First-principles data

Task: estimate the r2SCAN-D4/SMD//B3LYP-D4 result for the aqueous cleavage of the Si-O bond of SiF3-OAs(OH)2 (a cluster model of arsenic-doped oxide) by H3PO4 (3 further explicit waters, etchant at 1 mol/L, associative path) (remark: this method missed its lab check; the change with temperature is unreliable).
Answer: common logarithm of the transition-state theory (TST) rate per bond per second in 1 molar etchant at 80 °C 5.4 and common logarithm of the transition-state theory (TST) rate per bond per second in 1 molar etchant at 160 °C 4.6

Q: What does RPBE//rev-vdW-DF2 give for SiCl2I2 on Si-terminated C54-TiSi2(111) (remark: the same calculation in rev-vdW-DF2 missed its lab check)?
A: The energy of adsorption (negative = exothermic) is 0.40 eV and the energy of formation from HCl(g), SiH4(g), HI(g) and H2(g) is -2.10 eV.

Task: estimate the r2SCAN+rVV10 result for a Hf atom (in C6H18HfN3; bonded to 3 N, and to 2 N of the surface) of the adsorbed product of the step N-H* + Hf(NMe2)4 → N-Hf(NMe2)3* + HNMe2 on β-Si3N4(10-10) (4.5 NH2/nm², 4.5 NH/nm²) (adsorbate coverage of 0.76 per nm²) (remark: the product may have lower forms).
Answer: Hf-N bond length (min) 2.04 Å, longest Hf–N bond 2.08 Å, length of the shortest bond from hafnium to surface nitrogen 2.13 Å, length of the longest bond from hafnium to surface nitrogen 2.37 Å and vertical position with respect to the top non-H surface atom prior to adsorption 1.3 Å

Task: estimate the transition-state theory on r2SCAN+rVV10 result for the etch step *MoF2 + *F → MoF3(g) (the Mo is an adatom, and takes F from the terrace) on Mo(110) at a terrace loading of 3.6 F/nm² (1.12 nm² surface cell) (remark: not checked against measurements; the products lie above the transition state).
Answer: log10 k for crossing the barrier at 25 °C (k in s⁻¹) -1.0, log10 k for crossing the barrier at 250 °C (k in s⁻¹) 5.0 and log10 k for crossing the barrier at 600 °C (k in s⁻¹) 8.2

Task: estimate the r2SCAN+rVV10 result for the band of the O-H stretch of OH bonded to Si (2 modes per cell) at the reacting site before the step O-H* + Hf(NEtMe)4 → O-Hf(NEtMe)3* + HNEtMe on fully passivated Si(100)-2×1 with one OH on each dimer atom along one side of the row and one H on each along the other (cell area 1.2 nm²).
Answer: intensity-weighted mean harmonic frequency 3782 cm^-1, band position with Morse anharmonic correction 3593 cm^-1 and harmonic frequency ω of the deuterated analog (D for H) 2754 cm^-1

Q: What does r2SCAN-D4//ωB97X-D3(BJ) give for the gas-phase electron-impact dissociative ionization e + WCl(NH2) → WCl⁺ + NH2 + 2e (remark: not checked against measurements; a ground state's spin is unsure)?
A: The reaction threshold energy from thermochemistry at 0 K is 12.06 eV.

Q: What does a collision-limit estimate on r2SCAN-D4//PBE0-D3(BJ) give for the gas-phase reaction Ru(acac)2 → Ru(acac) + acac (acac: acetylacetonato) (remark: not checked against measurements; a ground state's spin is unsure)?
A: The log10 of an upper bound on the high-pressure rate constant in s⁻¹ at 200 °C is -29.9, the log10 of an upper bound on the high-pressure rate constant in s⁻¹ at 300 °C is -21.0 and the log10 of an upper bound on the high-pressure rate constant in s⁻¹ at 400 °C is -14.8.

Q: What does r2SCAN + T-matrix and Boltzmann transport give for substitutional rhodium (Rh_C) in diamond (carbon) (defect charge +1, carrier-phonon scattering not included) (remark: this method missed its lab check on dopants that give free carriers)?
A: The k_L (300 K, defect conc. 1e17 cm⁻³) is 2310 W/mK, the lattice component of the thermal conductivity at room temperature with 1 × 10¹⁸ defects per cm³ is 2170 W/mK, the phonon thermal conductivity at room temperature and a defect density of 1 × 10¹⁹ cm⁻³ is 1560 W/mK and the 300 K lattice thermal conductivity at a defect density of 1E20 cm-3 is 549 W/mK.

Q: What does HSE06+rVV10 on r2SCAN+rVV10 geometries give for isolated Zr atom on a suspended pristine 1T-PtS2 monolayer (remark: not checked against measurements; a trap on the path costs more to leave)?
A: The permeation barrier across the sheet, referenced to the landing site is 0.85 eV.

Q: What does r2SCAN+rVV10 give for initially bare NiSi(010), in the setting Pnma, whose b is the shortest axis, after adsorbing 7.1 I per nm² (1.13 nm² cell) (remark: a rebuilt layer, which a real surface needn't reach; the starting surface has a lower form)?
A: The average Bader charge, before surface modification, on surface Si atoms that receive 1 added I is 0.29 e, the mean Bader charge of surface Si bonded to 1 added I, after modification is 0.69 e, the initial average length of the back bonds to nickel and silicon left intact by the modification, for surface silicon that binds 1 of the introduced iodine atoms is 2.347 Å and the modified-surface average length of uncleaved back bonds to nickel and silicon, for surface silicon bound to 1 of the introduced iodine atoms is 2.328 Å.

Task: estimate the ωB97M(2) with measured sublimation enthalpies result for the reaction Rh(C2H4)2Cp(g) + 5/4 chd(g) → Rh(s) + 25/12 C6H6(g) + 2 C2H4(g) + 5/4 H2(g) (chd: 1,3-cyclohexadiene) (remark: the same calculation in ωB97M-V missed its lab check).
Answer: ΔH_r at 298 K -0.54 eV

Task: estimate the r2SCAN+rVV10 result for the reaction C5H14NSi* + H2O → SiMe3(NMe2) + OH* at a full inhibitor layer of (dimethylamino)trimethylsilane (bound by SiMe3(NMe2) → SiC5H14N* + ½ H2; 1.8 per nm²) on pristine Pt(111) (1.67 nm² supercell) (remark: this method missed its lab check on layers' densities and losses).
Answer: activation energy from the adsorbed state 1.49 eV, ΔE‡ relative to the separated reactants 1.06 eV, reaction energy to the adsorbed products, relative to the separated reactants 0.47 eV, reaction energy including product desorption, relative to the separated reactants 1.73 eV and energy required to desorb the gaseous product 1.25 eV